Simulation summary

Formula, Space group, System, observed, Theory, Remark, Result
trigonal BaIrSnO6, P312, -, -, hybrid DFT (HSE06), -, largest spin moment on one atom 1.618 μB
SrCaMn8As4, P2/m, -, -, r2SCAN+rVV10, "doubtful: the cells may be in different spin or electronic states, so their differences needn't come from the stated change", net moment 1.83 μB per atom
cubic NbRuFeIn, F-43m, +3% equibiaxial strain in (001), -, hybrid DFT (HSE06), doubtful, computed smallest direct gap 1.187 eV
trigonal HfMn3Ga8, P3m1, at 6 GPa, -, PBEsol+DMFT, -, largest lasting moment of a d shell in the paramagnet 3.473 μB; largest instantaneous moment of a d shell 3.629 μB
monoclinic Sr2AgCd, P2_1/m, -, -, DFT (r2SCAN), -, elastic Debye temperature 156.2 K
CsMg3ZnPAs2, Pmm2, -1.5% biaxial strain in the (010) plane, -, DFT (r2SCAN), -, mean electron mass 0.33 electron masses
orthorhombic C6H2Cl2N2O, P2_12_12_1, constrained to the C6H2Br2N2O lattice, -, r2SCAN+D3(BJ), doubtful, hole mass (harmonic mean over directions) 8.263 m_e
cubic Lu3S4, I-43d, -, -, DFT (r2SCAN), doubtful: it includes the strain energy of another functional's geometry, energy of formation -2.11 eV per atom
Ni, -, -, saturation moment per atom = 0.6 μB (bulk), DFT (LDA), -, net moment 0.58 μB per atom
hexagonal Ag6ZnGa, P-6m2, at 6 GPa, -, PBEsol+SOC, -, computed band gap 0.00 eV
hexagonal AlSe, P6_3mc, constrained to the GaSe lattice, -, r2SCAN+D3(BJ), -, bulk modulus 36 GPa
tetragonal Zr8W, I4/mmm, -1% equibiaxial strain in (001), -, PET-MAD-S 1.6 (machine-learned potential), -, volume 22.2 Å³ per atom